With r²SCAN+rVV10, we obtain for Al(001) on YOF(0001) an equilibrium interface separation deq of 2.19 Å.

With r²SCAN+rVV10, we obtain for La2Hf2O7(110) on a Cu2HgGeS4(110) substrate a work per unit area to separate the interface into two free surfaces of 0.553 J/m2, a shortest interfacial contact distance of 1.90 Å and an interfacial dipole energy of -1.29 eV.

Calculations on La2MgNi16(10-11) surface [No. 160] with r²SCAN yield a surface formation energy of 1.75 J/m2.

Calculations on Cd4Al6O12Te [No. 217] with an optimally tuned hybrid (PBE-based) yield a tuned fraction of short-range exact exchange of 39.1 % and a spread of the WF selected for tuning of 3.13 Å².

Calculations on SiC(110) (F-43m) on a SrSe(100) substrate, coincidence cell 2 with r²SCAN+rVV10 yield a work per unit area to separate the interface into two free surfaces of 1.40 J/m2, a shortest interfacial contact distance of 2.57 Å and an interfacial dipole energy of 2.19 eV.

Calculations on Nb2AlC(0001) on a Ba4Ta2O9(0001) substrate with r²SCAN+rVV10 yield a shortest interfacial contact distance of 3.21 Å and an interfacial dipole energy of 1.47 eV.

Calculations on P63/mmc Dy(0001) on Ia-3 Dy2O3(110) with r²SCAN+rVV10 with HSE06 band edges (remark: this method failed a lab check: a barrier's change between two metals on one substrate; 4f levels left out) yield an Ec − EF at the interface of 0.793 eV and an EF − Ev at the interface of 4.70 eV.

With G0W0 with the Bethe-Salpeter equation (from r²SCAN), we obtain for Ba2TiS4 [No. 62] a calculated Eg^opt (G0W0+BSE) of 3.20 eV, a lowest direct exciton energy (G0W0+BSE) of 3.20 eV and a calculated binding energy of the exciton associated with the optical gap of 0.39 eV.

Calculations on MoC(10-10) on a MgGeO3(110) substrate, coincidence cell 2 with r²SCAN+rVV10 with HSE06 band edges (remark: this method failed a lab check: a barrier's change between two metals on one substrate) yield an Ec − EF at the interface of 0.340 eV and an EF − Ev at the interface of 4.25 eV.

With r²SCAN+rVV10, we obtain for Nd2O2Se(01-11) on a Ca2Sn(001) substrate a work per unit area to separate the interface into two free surfaces of 0.765 J/m2, a shortest interfacial contact distance of 2.21 Å and an interfacial dipole energy of 0.265 eV.

With r²SCAN+rVV10, we obtain for P4/nmm SrHCl(001) on Pm-3m SrTiO3(100) a work per unit area to separate the interface into two free surfaces of 0.631 J/m2, a shortest interfacial contact distance of 2.65 Å and an interfacial dipole energy of -0.654 eV.

Calculations on a LaOCl/ZrNI van der Waals heterostructure with HSE06 with r²SCAN's spin-orbit shift yield a calculated Eg(ZrNI) of 1.17 eV and a calculated Eg(LaOCl) of 5.90 eV.

With r²SCAN+rVV10, we obtain for NbFeSb(110) on a cubic ZrO2(110) substrate a work per unit area to separate the interface into two free surfaces of 1.78 J/m2, a shortest interfacial contact distance of 1.96 Å and an interfacial dipole energy of 1.34 eV.

Experimentally, the interface of Si with ZrO2 has a conduction band offset of 1.7 eV (ZrO2's edge is the higher, ultrathin film on Si, X-ray photoemission). Experimentally, the interface of Si with ZrO2 (cubic) has a valence band offset of 3.04 eV (Si's edge is the higher, film, (001) face, yttria-stabilised ZrO2, 3.0 nm epitaxial on Si(001), no interfacial oxide, XPS core-level alignment). Calculations on the t-ZrO2(001)/Si(100) heterojunction, coincidence cell 2 with r²SCAN+rVV10 with HSE06 band edges yield a valence band offset (ZrO2 relative to Si) of -4.18 eV and a conduction band offset (ZrO2 relative to Si) of 0.397 eV.

With r²SCAN+rVV10 with HSE06 band edges, we obtain for the RbErO2(0001)/SrY2O4(100) heterojunction (remark: 4f levels left out) a valence band offset (RbErO2 relative to SrY2O4) of 0.109 eV and a conduction band offset (RbErO2 relative to SrY2O4) of -0.103 eV.

With r²SCAN+rVV10, we obtain for SrHg(100) on a cubic LaAlO3(100) substrate, coincidence cell 3 (remark: this method failed a lab check: work of separation) a work per unit area to separate the interface into two free surfaces of 2.25 J/m2.

With r²SCAN+rVV10, we obtain for SrAg5(0001) on an AlInP2(100) [zincblende (110)] substrate a shortest interfacial contact distance of 2.65 Å and an interfacial dipole energy of -0.984 eV.

With r²SCAN+rVV10 with HSE06 band edges, we obtain for monolayer SnS2 on V(100) (remark: the sheet didn't stay whole; this method failed a lab check: a barrier's change between two contacts, against spectra) an Ec − EF at the interface of 0.772 eV and an EF − Ev at the interface of 1.69 eV.

Calculations on Fm-3m GeTe(100) on Fm-3m BaO(100) with r²SCAN+rVV10 yield a work per unit area to separate the interface into two free surfaces of 0.705 J/m2, a shortest interfacial contact distance of 1.80 Å and an interfacial dipole energy of 2.31 eV.

With r²SCAN+rVV10 with HSE06 band edges, we obtain for I4/mmm TiAl3(001) on F-43m CdS(110), fit 2 (remark: this method failed a lab check: a barrier's change between two metals on one substrate) an Ec − EF at the interface of -0.0535 eV and an EF − Ev at the interface of 2.16 eV.

Calculations on P63mc GaN(10-10) on R-3 ZnPtF6(01-12) with r²SCAN+rVV10 yield a work per unit area to separate the interface into two free surfaces of 0.861 J/m2, a shortest interfacial contact distance of 1.94 Å and an interfacial dipole energy of -2.00 eV.

Calculations on Y3TaO7(100) on an YNiSb(110) substrate with r²SCAN+rVV10 yield a shortest interfacial contact distance of 2.22 Å.

Calculations on In0.875Al0.125P/InAs on InP(001) with HSE06 + spin-orbit coupling yield a conduction band offset (InAs relative to In0.875Al0.125P) of -0.641 eV, a valence band offset (In0.875Al0.125P relative to InAs) of -0.613 eV, a calculated Eg(In0.875Al0.125P) of 1.57 eV and a calculated Eg(InAs) of 0.319 eV.

With r²SCAN+rVV10, we obtain for Fm-3m Au(110) on Pnma Sr2Si(010), fit 2 a shortest interfacial contact distance of 2.37 Å and an interfacial dipole energy of 2.23 eV.